Computed values

compound, system, theory, remark, local spin population from Voronoi analysis [electrons]
Si (silicon), "Co_{Si} center, charge 0, spin 1/2, about C3v symmetry, nucleus: Si with 4 Si at 2.36 to 2.38 Å, 5.92 Å from the atom with the most spin, mean of 6 alike", PBEsol on HSE06 geometries, not fully relaxed; another electronic state than HSE06's; may be spin-contaminated, -0.002